Calculated properties

We ran r2SCAN meta-GGA on RuO2 (P42/mnm) and found that its absorption of a small sphere in water (400 to 700 nm) is 21 μm²/μm³ and its absorption of a small sphere in water (700 to 1350 nm) is 8.4 μm²/μm³.
We ran r2SCAN meta-GGA on monoclinic Ce₂VWN₆ (P2₁/c, no. 14) and found that its absorption of a small sphere in water (400 to 700 nm) is 14 μm²/μm³ and its absorption of a small sphere in water (700 to 1350 nm) is 4.4 μm²/μm³.
We ran r2SCAN meta-GGA on orthorhombic W₂RhIr (Pmm2, no. 25) and found that its absorption of a small sphere in water (400 to 700 nm) is 8.0 μm²/μm³ and its absorption of a small sphere in water (700 to 1350 nm) is 5.1 μm²/μm³.
When orthorhombic HfSe₅ (Cmcm, no. 63) is calculated with r²SCAN+rVV10, the absorption of a small sphere in water (400 to 700 nm) is 18 μm²/μm³ and the absorption of a small sphere in water (700 to 1350 nm) is 3.3 μm²/μm³.
When hexagonal SrAl₅ (P6/mmm, no. 191) is calculated with r2SCAN meta-GGA, the absorption of a small sphere in water (400 to 700 nm) is 9.3 μm²/μm³ and the absorption of a small sphere in water (700 to 1350 nm) is 3.4 μm²/μm³.
When tetragonal Sr₂Ni₃AgSb₄ (P-4m2, no. 115) is calculated with r2SCAN meta-GGA, the absorption of a small sphere in water (400 to 700 nm) is 21 μm²/μm³ and the absorption of a small sphere in water (700 to 1350 nm) is 9.0 μm²/μm³.
We ran r2SCAN meta-GGA on rhombohedral FeCo₄ (R-3m, no. 166) and found that its absorption of a small sphere in water (400 to 700 nm) is 15 μm²/μm³ and its absorption of a small sphere in water (700 to 1350 nm) is 4.9 μm²/μm³.
We ran r2SCAN meta-GGA on Zr5Ti5Ge6 (Amm2) and found that its absorption of a small sphere in water (400 to 700 nm) is 14 μm²/μm³ and its absorption of a small sphere in water (700 to 1350 nm) is 4.7 μm²/μm³.
When ZrNiAl-type YPdAl is calculated with r2SCAN meta-GGA, the absorption of a small sphere in water (400 to 700 nm) is 19 μm²/μm³ and the absorption of a small sphere in water (700 to 1350 nm) is 7.0 μm²/μm³.
When tetragonal LaYAg₂Bi₄ (P4mm, no. 99) is calculated with r²SCAN+rVV10, the absorption of a small sphere in water (400 to 700 nm) is 13 μm²/μm³ and the absorption of a small sphere in water (700 to 1350 nm) is 6.3 μm²/μm³.
We ran r2SCAN meta-GGA on BaAg5Cd (I-4m2) and found that its absorption of a small sphere in water (400 to 700 nm) is 34 μm²/μm³ and its absorption of a small sphere in water (700 to 1350 nm) is 3.9 μm²/μm³.
When tetragonal Li₃Pt₂P (I4₁/amd, no. 141) is calculated with r2SCAN meta-GGA, the absorption of a small sphere in water (400 to 700 nm) is 13 μm²/μm³ and the absorption of a small sphere in water (700 to 1350 nm) is 7.3 μm²/μm³.
We ran r²SCAN+rVV10 on rhombohedral TaSeS (R3m, no. 160) and found that its absorption of a small sphere in water (400 to 700 nm) is 5.6 μm²/μm³ and its absorption of a small sphere in water (700 to 1350 nm) is 2.6 μm²/μm³.
When hexagonal PdGa₆Ge₂ (P-62m, no. 189) is calculated with r2SCAN meta-GGA, the absorption of a small sphere in water (400 to 700 nm) is 6.4 μm²/μm³ and the absorption of a small sphere in water (700 to 1350 nm) is 1.7 μm²/μm³.
We ran r2SCAN meta-GGA on orthorhombic Sc₂ZnGa₅ (Pbam, no. 55) and found that its absorption of a small sphere in water (400 to 700 nm) is 9.0 μm²/μm³ and its absorption of a small sphere in water (700 to 1350 nm) is 3.6 μm²/μm³.
We ran r2SCAN meta-GGA on orthorhombic Ti₂ZnN (Cmcm, no. 63) and found that its absorption of a small sphere in water (400 to 700 nm) is 16 μm²/μm³ and its absorption of a small sphere in water (700 to 1350 nm) is 5.0 μm²/μm³.
We ran r2SCAN meta-GGA on orthorhombic CaPtGa₂Al (Imm2, no. 44) and found that its absorption of a small sphere in water (400 to 700 nm) is 20 μm²/μm³ and its absorption of a small sphere in water (700 to 1350 nm) is 4.8 μm²/μm³.
We ran r2SCAN meta-GGA on ZrTaAu (P4/nmm) and found that its absorption of a small sphere in water (400 to 700 nm) is 11 μm²/μm³ and its absorption of a small sphere in water (700 to 1350 nm) is 5.8 μm²/μm³.
We ran r2SCAN meta-GGA on cubic Y₂RhCu (Fm-3m, no. 225) and found that its absorption of a small sphere in water (400 to 700 nm) is 25 μm²/μm³ and its absorption of a small sphere in water (700 to 1350 nm) is 8.3 μm²/μm³.
We ran r2SCAN meta-GGA on tetragonal LaYCuZn (P4mm, no. 99) and found that its absorption of a small sphere in water (400 to 700 nm) is 21 μm²/μm³ and its absorption of a small sphere in water (700 to 1350 nm) is 6.5 μm²/μm³.
When Zr6Bi2Sb (P-62m) is calculated with r2SCAN meta-GGA, the absorption of a small sphere in water (400 to 700 nm) is 17 μm²/μm³ and the absorption of a small sphere in water (700 to 1350 nm) is 3.9 μm²/μm³.
When orthorhombic HfFeAl (Imma, no. 74) is calculated with r2SCAN meta-GGA, the absorption of a small sphere in water (400 to 700 nm) is 16 μm²/μm³ and the absorption of a small sphere in water (700 to 1350 nm) is 5.2 μm²/μm³.
We ran r2SCAN meta-GGA on rhombohedral Ca₃MgAl₈ (R3m, no. 160) and found that its absorption of a small sphere in water (400 to 700 nm) is 14 μm²/μm³ and its absorption of a small sphere in water (700 to 1350 nm) is 4.0 μm²/μm³.
When orthorhombic GeNbS₃ (Pnma, no. 62) is calculated with r²SCAN+rVV10, the absorption of a small sphere in water (400 to 700 nm) is 15 μm²/μm³ and the absorption of a small sphere in water (700 to 1350 nm) is 7.5 μm²/μm³.